DFT results

Calculations on Bi substituting for Si (site 1 of 4) in WMoSi4C6 [P3m1] (1 in 16) with r2SCAN+SOC yield a DOS near E$_{F}$ (about ±0.4 eV) of 0.316 states/eV per atom.
With DFT-HSE06, we obtain for BeCdSi$_{2}$P$_{4}$ [#40] a DOS near E$_{F}$ (about ±0.4 eV) of 0.062 states/eV per atom.